Within HSE06, Lu1 N1 S2 Zr1 [No. 129] is found to have a ΔE_f of -1.85 eV/atom.